HSE06 hybrid DFT gives tetragonal Hf2WB2 (P4/mbm, no. 127) (with the lattice vectors of Ta2WB2) an electronic density of states near the Fermi level (within about 0.2 eV) of 0.335 states/eV per atom.
r2SCAN meta-GGA gives SrZrSi2O7 (C2) (-1% biaxial strain in the (001) plane) (remark: without LO-TO splitting) a highest-frequency Γ mode without LO–TO splitting of 989 1/cm.
r2SCAN+D3(BJ) predicts that tetragonal Zr3TaSi4Te4 (I4mm, no. 107) has a V/N of 22.0 Å³ per atom.
OFR2 gives ScAu2Sb (P4/mmm) a ΔHf of -0.52 eV per atom.
DFT-LDA gives V2Fe (P-3m1) (at 7.5 GPa) an electronic density of states near the Fermi level (within about 0.2 eV) of 0.587 states/eV per atom.
PBEsol+DMFT predicts that BaCo2GeP (I4mm) has a largest local d moment surviving at long times in the paramagnet of 0.119 μB, a largest instantaneous d-shell magnetic moment of 1.394 μB and a quasiparticle mass enhancement factor m*/mb of 1.240.
r2SCAN meta-GGA predicts that rhombohedral Tl6WO12 (R-3, no. 148) has a calculated density of 10.27 g/cm^3, a mean nearest-neighbour distance of 2.052 Å, a cell parameter a of 9.769 Å, a cell length c of 9.399 Å and an average of the 6 shortest interatomic distances from the Tl site of 2.300 Å.
PET-OMAD-S (machine-learned potential) predicts that monoclinic Ga3AlSbP3 (Pm, no. 6) has a ΔHf of -0.33 eV per atom.
DFT-LDA gives LaAsO4 (I41/a) a calculated min. direct gap of 4.152 eV.
r2SCAN meta-GGA predicts that Mg4Cd2Te3S3 (P1) has a ΔHf of -1.10 eV per atom.
DFT (PBEsol) predicts that triclinic KAgCaSeS (P-1, no. 2) has a ΔHf of -1.13 eV per atom.
DFT (PBEsol) gives Zr2MoAg (P4/mmm) a calculated band-gap energy of 0.00 eV.
SCAN+rVV10 predicts that YTeF (P63mc) (on the lattice of YSeF) has a calculated band-gap energy of 1.82 eV.
DFT (PBEsol) predicts that TiGeO4 (I41/a) has a calculated min. direct gap of 2.646 eV.
r2SCAN+D3(BJ) gives trigonal ZrTi2S3Se3 (P3m1, no. 156) a ΔHf of -1.49 eV per atom.
DFT (PBEsol) predicts that monoclinic KTl2InBr4 (P2/m, no. 10) (-0.8% (100) biaxial strain) has a V/N of 34.8 Å³ per atom.